interstitial H near the interface of SiO2 on Si(111), 0.1 Å into the amorphous SiO2 from interface 1, bonded to 2 Si at charge +1, bonded to 1 Si at charge -1; DFT-r2SCAN (remark: one site in one model; a metastable level in HSE06; its rebonding leaves an atom further out short of a bond; the same calculation in HSE06 missed its lab check); ε(0/-1) − E_VBM, Si 0.31 eV